## a-HfO2 with an OH site density of 6.7 sites/nm², tetrakis(dimethylamido)hafnium adsorbed on a full inhibitor layer of dichlorodimethylsilane (bound by SiMe2Cl2 + H* → SiC2H6Cl* + HCl; 3.3 per nm²), less one molecule per cell,, surface cell area 1.19 nm²
transition-state theory on ωB97M-V//r²SCAN+rVV10 results
remark: not checked against measurements; one patch of a glass that a learned potential made; with estimated vibrations
activation energy of non-dissociative desorption at 250 °C (Arrhenius): 0.77 eV
log10 of the rate constant for non-dissociative desorption in s⁻¹ at 150 °C: 9.9
log10 of the rate constant for non-dissociative desorption in s⁻¹ at 250 °C: 11.7
log10 of the rate constant for non-dissociative desorption in s⁻¹ at 350 °C: 12.9

## hydroxylated SiO2(101) in the α-cristobalite phase with 4.9 single (Q³) silanol sites per nm², Mo(CO)6 adsorbed, surface cell area 1.63 nm²
transition-state theory on HSE06-D3(BJ)//r²SCAN+rVV10 results
remark: not checked against measurements
activation energy of non-dissociative desorption at 250 °C (Arrhenius): 0.50 eV
log10 of the rate constant for non-dissociative desorption in s⁻¹ at 150 °C: 10.7
log10 of the rate constant for non-dissociative desorption in s⁻¹ at 250 °C: 11.9
log10 of the rate constant for non-dissociative desorption in s⁻¹ at 350 °C: 12.6
log10 of the rate constant for non-dissociative desorption in s⁻¹ at 450 °C: 13.1

## W(110) (clean surface), MoO2Cl2 adsorbed on a full inhibitor layer of butanethiol (bound by BuSH → C4H9S* + ½ H2; 6.1 per nm²), surface cell area 1.48 nm²
transition-state theory on optB88-vdW//r²SCAN+rVV10 results
remark: not checked against measurements; it binds more strongly between the inhibitors; rates may be too high at low temperature; the adsorbed precursor is ionized, so this holds only at about one per cell; with estimated vibrations
activation energy of non-dissociative desorption at 400 °C (Arrhenius): 0.65 eV
log10 of the rate constant for non-dissociative desorption in s⁻¹ at 250 °C: 10.1
log10 of the rate constant for non-dissociative desorption in s⁻¹ at 400 °C: 11.5
log10 of the rate constant for non-dissociative desorption in s⁻¹ at 550 °C: 12.4

## TiN(100) (clean surface), bis(cyclopentadienyl)nickel adsorbed, surface cell area 1.16 nm²
transition-state theory on rev-vdW-DF2//r²SCAN+rVV10 results
remark: not checked against measurements; the adsorbed molecule has a nearly broken bond
activation energy of non-dissociative desorption at 250 °C (Arrhenius): 1.88 eV
log10 of the rate constant for non-dissociative desorption in s⁻¹ at 150 °C: -5.6
log10 of the rate constant for non-dissociative desorption in s⁻¹ at 250 °C: -1.3
log10 of the rate constant for non-dissociative desorption in s⁻¹ at 350 °C: 1.6
log10 of the rate constant for non-dissociative desorption in s⁻¹ at 450 °C: 3.7

## Ru(0001) (clean surface), bis(cyclopentadienyl)dimethylhafnium adsorbed on a full inhibitor layer of trimethoxy(propyl)silane (bound by Si(nPr)(OMe)3 → SiC6H15O3* + ½ H2; 1.9 per nm²), less one molecule per cell,, surface cell area 1.57 nm²
transition-state theory on r²SCAN+rVV10 results
remark: not checked against measurements; with estimated vibrations
activation energy of non-dissociative desorption at 250 °C (Arrhenius): 1.81 eV
base-10 logarithm of the Arrhenius A factor for non-dissociative desorption in s⁻¹ at 250 °C: 20.3
log10 of the rate constant for non-dissociative desorption in s⁻¹ at 150 °C: -1.2
log10 of the rate constant for non-dissociative desorption in s⁻¹ at 250 °C: 2.9
log10 of the rate constant for non-dissociative desorption in s⁻¹ at 350 °C: 5.7